Compound & Space group & System & Functional & Remark & Result \\
\hline
dehydrated a-SiO2 surface carrying free OH groups (1.4 per nm²) alongside strained, exposed Si atoms & - & reacted AlMe3 (split into C2H6Al (on O) and CH3 (on Si)), adsorbate coverage of 0.69 per nm² & r²SCAN on r²SCAN+rVV10 geometries & one small patch, and a learned potential made the glass; the surface is metastable, as it has a lower form; other products may be lower & ΔVL on adsorption with respect to the adsorbate-free substrate -0.01 eV \\
structurally distorted (100)-oriented cubic TaN with a bare surface & - & C atom (in CF2; bonded to 2 F, and to Ta of the surface) of reacted CF4 (split into CF2 (on Ta) and 2 × F (on Ta)), adsorbate coverage of 0.65 per nm² & r²SCAN ΔSCF on r²SCAN+rVV10 geometries & not checked against measurements; the thin slab distorts; the surface is metastable, as it has a lower form; the slab is probably too thin, so it may be 0.4 eV off; other products may be lower & C 1s BE shift from C with 4 bonded F neighbors in CF4 vapor (WF of the adsorbate-free surface added) -12.40 eV; initial-state contribution to ΔCEBE(C 1s) w.r.t. C bonded to 4 F in an isolated CF4 molecule, with the work function φ of the adsorbate-free slab added -5.83 eV; core-hole relaxation component of the carbon 1s binding energy shift relative to C bonded to 4 F in an isolated CF4 molecule, vacuum-aligned by adding the work function of the adsorbate-free slab -6.57 eV \\
cubic CuZn & No. 221 & [001](110) slip & LDA on r²SCAN geometries & not checked against measurements & γus (normal and lateral relaxation) 440 mJ/m² \\
aqueous half-reaction [WO4]²⁻ + 2 H2O + H⁺ + e⁻ ⇌ [WO(OH)5]²⁻ & - & - & r²SCAN-D4/SMD//B3LYP-D4 with no outer waters & the same calculation in ωB97M-V/SMD missed its lab check; the method's mean absolute error on like measurements is 0.26 V & E°_red (vs. SHE) -1.47 V \\
Au3In & Pmmn & (110) top surface, current in that plane and perpendicular to [001], single crystal with fully diffuse surfaces, with the a axis shorter than b & r²SCAN + a Boltzmann size-effect model & not checked against measurements; its bulk resistivity comes from a calculation that missed its lab check & ρ_film (5 nm, 295 K) 21.1 micro-ohm cm; ρ_film (10 nm, 295 K) 15.8 micro-ohm cm; ρ_film (20 nm, 295 K) 13.2 micro-ohm cm \\
InGaZnO4 (amorphous, low density, 4.75 g/cm³) & - & O atom (bonded to 2 In and 1 Ga; 2.50 Å from the defect) at an O vacancy (charge 0; the missing O was bonded to 2 In and 1 Ga; nearest metals Ga at 1.6 Å, In at 1.8 Å, In at 2.4 Å, Ga at 3.4 Å and In at 3.6 Å) & LAK on r²SCAN geometries & such values missed their lab check; a learned potential made the glass & ¹⁷O NMR quadrupolar coupling parameter C_Q 5.22 MHz \\
reaction CH3CCH3* + O* → CH3CCH2* + OH* on the W(110) surface & - & - & optB88-vdW//rev-vdW-DF2 & not checked against measurements & ΔrE for separately adsorbed species 0.12 eV \\
BPSG with an atomic ratio B:P:Si = 3:2:14 (modeled as Si28B6P4O75) & - & reaction P=O + H2O → P(OH)-OH of one molecule with one P=O bond, at the bond with the most stable TS found & r²SCAN on r²SCAN+rVV10 geometries & barely checked against measurements; the glass is a bond-switching model; probably about 0.2 eV too low, to judge by coupled cluster on molecules; a higher saddle may lie on the way & ΔE‡ relative to the molecule's lowest minimum beside the bond 0.55 eV \\